{"compound": "Rh", "space_group": "Fm3̄m", "system": "tensile loading in the [210] direction, uniaxial stress state", "method": "RPBE", "remark": "not checked against measurements", "nominal tensile strain at the stress maximum [%]": 10}
{"compound": "GaP", "space_group": "F4̄3m", "system": "tensile loading in the [110] direction, uniaxial stress state", "method": "r2SCAN meta-GGA", "remark": "not checked against measurements", "nominal tensile strain at the stress maximum [%]": 25}
{"compound": "MoSi2", "space_group": "I4/mmm", "system": "C11b structure, in tension along [001], other stresses relaxed", "method": "r2SCAN meta-GGA", "remark": "not checked against measurements; in r2SCAN an instability sets in before the peak", "nominal tensile strain at the stress maximum [%]": 17.5}
{"compound": "GaN", "space_group": "P63mc", "system": "wurtzite structure, in tension along [2-1-10], other stresses relaxed", "method": "RPBE", "remark": "not checked against measurements", "nominal tensile strain at the stress maximum [%]": 27.5}
{"compound": "Ir", "space_group": "Fm-3m", "system": "in tension along [110], other stresses relaxed", "method": "r2SCAN meta-GGA", "remark": "not checked against measurements; in r2SCAN an instability sets in before the peak", "nominal tensile strain at the stress maximum [%]": 10}
{"compound": "NiSi", "space_group": "Pnma", "system": "MnP-type, b < a < c, uniaxial tension along [110], all other stress components relaxed", "method": "r2SCAN meta-GGA", "remark": "not checked against measurements; the structure may change to another form before the highest stress; not well converged with the k-mesh, so an early peak may not be real", "nominal tensile strain at the stress maximum [%]": 15}
{"compound": "Ga2O3", "space_group": "C2/m", "system": "β-gallia-type structure, axes b < c < a, β = 104°, in tension along [010], other stresses relaxed", "method": "r2SCAN meta-GGA", "remark": "not checked against measurements; in r2SCAN an instability sets in before the peak", "nominal tensile strain at the stress maximum [%]": 17.5}
{"compound": "Al", "space_group": "Fm3̄m", "system": "tensile loading in the [221] direction, uniaxial stress state", "method": "RPBE", "remark": "not checked against measurements", "nominal tensile strain at the stress maximum [%]": 12.5}
{"compound": "Cu", "space_group": "Fm3̄m", "system": "tensile loading in the [111] direction, uniaxial stress state", "method": "DFT (PBEsol)", "remark": "not checked against measurements; in r2SCAN an instability sets in before the peak", "nominal tensile strain at the stress maximum [%]": 22.5}
{"compound": "Ta", "space_group": "Im-3m", "system": "in tension along [211], other stresses relaxed", "method": "RPBE", "remark": "not checked against measurements", "nominal tensile strain at the stress maximum [%]": 16.2}
{"compound": "PtAl2", "space_group": "Fm-3m", "system": "fluorite-type structure, in tension along [100], other stresses relaxed", "method": "RPBE", "remark": "not checked against measurements; in r2SCAN an instability sets in before the peak", "nominal tensile strain at the stress maximum [%]": 52.5}
{"compound": "GaAs", "space_group": "F4̄3m", "system": "tensile loading in the [111] direction, uniaxial stress state", "method": "r2SCAN meta-GGA", "remark": "not checked against measurements", "nominal tensile strain at the stress maximum [%]": 15}
{"compound": "ZnO", "space_group": "P6₃mc", "system": "wurtzite phase, under uniaxial tensile stress in the [0001] direction", "method": "DFT (PBEsol)", "remark": "not checked against measurements", "nominal tensile strain at the stress maximum [%]": 16.5}
{"compound": "BAs", "space_group": "F4̄3m", "system": "tensile loading in the [100] direction, uniaxial stress state", "method": "r2SCAN meta-GGA", "remark": "not checked against measurements", "nominal tensile strain at the stress maximum [%]": 32.5}
{"compound": "RuAl", "space_group": "Pm-3m", "system": "in tension along [110], other stresses relaxed", "method": "r2SCAN meta-GGA", "remark": "not checked against measurements; run without spin, though a magnetic state lies lower at the highest stress; in r2SCAN an instability sets in before the peak", "nominal tensile strain at the stress maximum [%]": 27.5}
{"compound": "CdTe", "space_group": "F4̄3m", "system": "tensile loading in the [110] direction, uniaxial stress state", "method": "DFT (PBEsol)", "remark": "not checked against measurements", "nominal tensile strain at the stress maximum [%]": 20}
{"compound": "AlN", "space_group": "P6₃mc", "system": "wurtzite phase, under uniaxial tensile stress in the [101̄0] direction", "method": "RPBE", "remark": "not checked against measurements", "nominal tensile strain at the stress maximum [%]": 16.9}
{"compound": "Si₃N₄", "space_group": "P6₃/m", "system": "structure type β-Si₃N₄, tensile axis ∥ [21̄1̄3], other σij = 0", "method": "RPBE", "remark": "not checked against measurements", "nominal tensile strain at the stress maximum [%]": 19.4}
{"compound": "HfO₂", "space_group": "P2₁/c", "system": "baddeleyite lattice, a < b < c, β = 100°, stretched along [010], other σij = 0", "method": "r2SCAN meta-GGA", "remark": "not checked against measurements", "nominal tensile strain at the stress maximum [%]": 10.9}
{"compound": "BN", "space_group": "P6₃/mmc", "system": "layered hexagonal structure, in tension along [0001], other stresses relaxed", "method": "r²SCAN+rVV10", "remark": "not checked against measurements", "nominal tensile strain at the stress maximum [%]": 15}
{"compound": "TiSrO₃", "space_group": "Pm3̄m", "system": "cubic perovskite structure, in tension along [100], other stresses relaxed", "method": "RPBE", "remark": "not checked against measurements; in r2SCAN the structure is unstable, or nearly so, even before it's strained; earlier instabilities weren't tested", "nominal tensile strain at the stress maximum [%]": 22.5}
{"compound": "Al₂O₃", "space_group": "R3̄c", "system": "corundum phase, under uniaxial tensile stress in the [21̄1̄0] direction", "method": "r2SCAN meta-GGA", "remark": "not checked against measurements; in r2SCAN an instability sets in before the peak", "nominal tensile strain at the stress maximum [%]": 17.5}
{"compound": "Al₃Nb", "space_group": "I4/mmm", "system": "D022 structure, in tension along [110], other stresses relaxed", "method": "r2SCAN meta-GGA", "remark": "not checked against measurements", "nominal tensile strain at the stress maximum [%]": 20}
{"compound": "C", "space_group": "Fd3̄m", "system": "tensile loading in the [110] direction, uniaxial stress state", "method": "r2SCAN meta-GGA", "remark": "not checked against measurements; in r2SCAN an instability sets in before the peak", "nominal tensile strain at the stress maximum [%]": 25}